First-principles data

We ran DFT-r2SCAN on BaMnS$_3$ (C2/c) and found that its energy above hull (E$_{hull}$) is 0.0 meV per atom, its atomisation energy per atom is 4.31 eV per atom and its ρ is 4.27 g/cc.